Calculated properties

crystal; space group; system; functional; remark; calculated E_gap with SO coupling [eV]
NaScS2; Fd-3m; temperature: 300, bands: hse06, carriers: holes, doping: 19; derived from HSE06 and from r2SCAN's bands fitted to HSE06's (with spin-orbit coupling); -; 2.55
InAlTeO6; P312; temperature: 300, carriers: electrons, doping: 19; r2SCAN's bands with HSE06's correction to the gap (with spin-orbit coupling); -; 3.98
rhombohedral Zn3Ga2Se6; R3; -; derived from HSE06 and from r2SCAN's bands fitted to HSE06's (with spin-orbit coupling); -; 2.13
LiHoS2; R-3m; temperature: 300, carriers: holes, doping: 19; derived from HSE06 and from r2SCAN's bands with HSE06's correction to the gap (with spin-orbit coupling); 4f levels left out; 2.71
orthorhombic CuAlSeS; I212121; temperature: 300, bands: hse06, carriers: holes, doping: 19; derived from HSE06 and from r2SCAN's bands fitted to HSE06's (with spin-orbit coupling); -; 2.61
monoclinic PtI2 (platinum(II) iodide); P21/c; temperature: 300, carriers: electrons, doping: 19; derived from HSE06 and from r2SCAN's bands with HSE06's correction to the gap (with spin-orbit coupling); -; 1.46
TaHS2; P63/mmc; temperature: 300, bands: hse06, carriers: holes, doping: 19; derived from HSE06 and from r2SCAN's bands fitted to HSE06's (with spin-orbit coupling); -; 2.67
trigonal CsCu3O2; P-3m1; temperature: 300, bands: hse06, carriers: holes, doping: 19; derived from HSE06 and from r2SCAN's bands fitted to HSE06's (with spin-orbit coupling); -; 2.84